Computed values

trigonal Pd2TeSe6 (11-20) (P-31m), film 10.1 angstroms in thickness; DFT-r2SCAN; ionization potential (IP): 5.20 eV
monoclinic ordered CdS0.75Se0.25 (C2/m), chlorine dopant on a sulfur site (site 2 of 2), 1-in-12 replacement; DFT-r2SCAN; a-axis lattice constant: 12.97 Å; b-axis length: 3.912 Å; c-axis lattice parameter: 6.767 Å; average distance from the dopant site to its 6 nearest neighbors: 2.894 Å; ΔV_atom/V_atom: 0.856 %
orthorhombic Sr2HfTe4 (010) (Pbam), film 19.7 angstroms in thickness; TASK; calculated minimum direct band gap: 1.551 eV
Fe6AlGaSi4 (P6/mmm); optPBE-vdW (remark: doubtful: it includes the strain energy of another functional's geometry); ΔE_mix vs. P6/mmm Fe3GaSi2 and P6/mmm Fe3AlSi2: -0.763 meV atom⁻¹
In3GaNAs3 (Cm); PET-OMat-S (machine-learned potential); volume: 24.3 A^3/atom
rhombohedral CoNi2Zn (11-20) (R-3m), film 6.3 angstroms in thickness; DFT-HSE06 (remark: doubtful: the run may have ended in a false, metastable or unconverged electronic or spin state); net magnetization: 0.95 μB per atom
HgSb2 (P-3m1), Bi substituting for Sb, 16.7% Bi; r2SCAN+SOC; DOS within ~0.4 eV of EF: 0.344 states/eV per atom
rhombohedral Ba2PtCu (R3m); PET-MAD-S 1.6 (machine-learned potential); lowest optical-branch frequency at the BZ center (negative for an imaginary mode): 51.40 cm^-1
rhombohedral La2GeI2 (R-3m), freestanding sheet, 1L; HSE06+D3; calculated energy gap: 0.78 eV
monoclinic Ac2CoSnO6 (C2/m), neutral cobalt on the actinium site, 30-site supercell; CAM-B3LYP (remark: not the ground state); calculated energy gap between occupied and unoccupied states: 3.855 eV; total spin moment ms of the cell: 13 μ_B; largest on-site spin moment: 3.176 μ_B
tetragonal Pt2Au (110) (I4/mmm), film 5.9 angstroms in thickness; DFT-HSE06; calculated energy gap: 0.00 eV
rhombohedral Ba2AgCu (11-20) (R3m), film 6.9 angstroms in thickness; DFT-PBEsol; work function φ: 2.70 eV